We ran r2SCAN+D4 on a neutral Te-on-Bi antisite in a sheet of SiBiTe3 (30-atom cell, from the pure elements) (remark: doubtful) and found that its formation energy is 1.88 eV.
We ran r²SCAN on a neutral Zn interstitial in Cd4ZnTe5 (I-4) (30-atom cell, from the pure elements) and found that its formation energy is 1.86 eV.
We ran r²SCAN on a neutral vacancy on the Fe sublattice in tetragonal Sr2Fe2OSe2F2 (I4/mmm) (vs. pure elements, 36 atoms/cell) (remark: doubtful: the reference from which the result counts may be unsound) and found that its formation energy is 0.32 eV.
When a neutral vacancy on the Al sublattice (next to 2 As and 2 P) in tetragonal GaAl3P2As2 (P-4m2) (vs. pure elements, 32 atoms/cell) is calculated with PET-OMat-S+D3(BJ) (machine-learned potential), the formation energy is 4.42 eV.
We ran r²SCAN on a neutral Hf-on-Ti antisite in HfTi2Zn3 (P4/mmm) (24-atom cell, from the pure elements) and found that its formation energy is 0.08 eV.
We ran SevenNet-0 (machine-learned potential) on a neutral Rh vacancy (next to 4 Mo and 8 Rh) in MoRh2 (Cmcm) (36-atom cell, Rh-rich) and found that its formation energy is 2.26 eV.
We ran TPSS on a neutral Pt vacancy (next to 6 Al and 3 Hf) in HfPtAl (P31m) (27-atom cell, from the pure elements) (remark: doubtful: it includes the strain energy of another functional's geometry) and found that its formation energy is 3.34 eV.
When a neutral vacancy on the Ga sublattice in monoclinic Ca2Pt2GaSn3 (Cm) (vs. pure elements, 32 atoms/cell) is calculated with PET-MAD-S 1.6 (machine-learned potential), the formation energy is 1.12 eV.
We ran r²SCAN on a neutral vacancy on the Ga sublattice (site 1 of 4) in triclinic In4Ga4P7As (P1) (vs. pure elements, 32 atoms/cell) (remark: doubtful: it includes the strain energy of another functional's geometry) and found that its formation energy is 4.23 eV.
When a neutral vacancy on the O sublattice in orthorhombic Sc3IrO (Cmcm) (vs. pure elements, 30 atoms/cell) is calculated with r²SCAN, the formation energy is 6.55 eV.
When a neutral O vacancy (4-fold site) in Al3PO7 (R3m) (33-atom cell, from the pure elements) is calculated with MACE-MPA-0 (machine-learned potential), the formation energy is 5.67 eV.
We ran r²SCAN on a neutral vacancy on the Ag sublattice in trigonal PtAgF6 (P-31c) (vs. pure elements, 48 atoms/cell) and found that its formation energy is 3.04 eV.
We ran GGA-PBEsol on a neutral In-on-Pd antisite defect (site 1 of 2) in monoclinic CaPd6In6 (C2/m) (vs. pure elements, 26 atoms/cell) and found that its formation energy is 0.81 eV.
When a neutral vacancy on the Pt sublattice (next to 10 Pt and 2 Sc) in cubic ScPt7 (Fm-3m) (32-atom simulation cell, Pt-rich chemical potentials) is calculated with TM (remark: doubtful: it includes the strain energy of another functional's geometry), the formation energy is 1.81 eV.
We ran PBEsol+D3(BJ)-ATM on a neutral N interstitial in trigonal NpH3 (P-3m1) (48-atom simulation cell, H-rich chemical potentials) (remark: doubtful: it includes the strain energy of another functional's geometry) and found that its formation energy is -2.96 eV.
We ran GGA-PBEsol on a neutral vacancy on the Ge sublattice in orthorhombic Si4C3Ge (Pmn21) (vs. pure elements, 32 atoms/cell) and found that its formation energy is 0.35 eV.
When a neutral Ga vacancy (site 3 of 3) in InGaPAs (Pm) (24-atom cell, from the pure elements) is calculated with DFT-LDA (remark: doubtful: it includes the strain energy of another functional's geometry), the formation energy is 3.84 eV.
When a neutral Te vacancy (site 4 of 6) in Cd4Zn3SeTe6 (R3m) (42-atom cell, from the pure elements) is calculated with SOGGA (remark: doubtful: it includes the strain energy of another functional's geometry), the formation energy is 2.60 eV.
We ran PET-OMat-S (machine-learned potential) on a neutral As-on-Sb antisite defect (3-fold site) in a sheet of Sb3AsS6 (vs. pure elements, 40 atoms/cell) and found that its formation energy is 0.26 eV.
We ran MS-B86bl on a neutral C interstitial in hexagonal Y3O (P6322) (24-atom simulation cell, Y-rich chemical potentials) (remark: doubtful: it includes the strain energy of another functional's geometry) and found that its formation energy is -0.58 eV.
When a neutral Ni vacancy (site 5 of 5) in MnNi14Sn (P4/mmm) (32-atom cell, from the pure elements) is calculated with r²SCAN (remark: doubtful), the formation energy is 1.32 eV.
We ran rev-vdW-DF2 on a neutral Se-on-S antisite defect (site 7 of 7) in monoclinic WMo3S7Se (Cm) (vs. pure elements, 24 atoms/cell) and found that its formation energy is 0.60 eV.
We ran r²SCAN on a neutral vacancy on the Mn sublattice (next to 7 Ni and 5 Pd) in orthorhombic Mn2FePd3Ni6 (Amm2) (vs. pure elements, 24 atoms/cell) and found that its formation energy is 2.46 eV.
When a neutral In-on-Ag antisite defect in trigonal La3RhAg2In3 (P31m) (vs. pure elements, 27 atoms/cell) is calculated with optB88-vdW (remark: doubtful: it includes the strain energy of another functional's geometry), the formation energy is -0.19 eV.
We ran SevenNet-0 (machine-learned potential) on a neutral vacancy on the Zn sublattice in B2 TiZn (32-atom simulation cell, Zn-rich chemical potentials) and found that its formation energy is 1.50 eV.
When a neutral Si interstitial in GeSi7 (C2/m) (48-atom cell, Ge-rich) is calculated with vdW-DF3-opt2 (remark: doubtful: it includes the strain energy of another functional's geometry), the formation energy is 3.72 eV.
When a neutral Te vacancy in In2STe2 (Fdd2) (30-atom cell, from the pure elements) is calculated with r2SCAN+D3(BJ) (remark: doubtful: it includes the strain energy of another functional's geometry), the formation energy is 1.44 eV.
When a neutral Pb-on-Po antisite defect in cubic PbPo (Fm-3m) (32-atom simulation cell, Po-rich chemical potentials) is calculated with GGA-PBEsol (remark: doubtful), the formation energy is 1.87 eV.
When a neutral Sn vacancy (site 3 of 4) in Sr3Cu2Sn7 (P2/m) (24-atom cell, from the pure elements) is calculated with GGA-PBEsol (remark: doubtful), the formation energy is 1.15 eV.
When a neutral vacancy on the W sublattice (site 3 of 3) in tetragonal HfW3N2 (P4mm) (vs. pure elements, 24 atoms/cell) is calculated with optPBE-vdW (remark: doubtful: it includes the strain energy of another functional's geometry), the formation energy is -0.05 eV.
When a neutral Ag-on-Y antisite in Mg3Y3AgCuZn (P-6) (27-atom cell, from the pure elements) is calculated with r²SCAN, the formation energy is 1.39 eV.
We ran HSE on a neutral vacancy on the Co sublattice (site 1 of 2) in orthorhombic MgCo6Zn6 (Immm) (vs. pure elements, 26 atoms/cell) (remark: doubtful: it includes the strain energy of another functional's geometry) and found that its formation energy is 1.46 eV.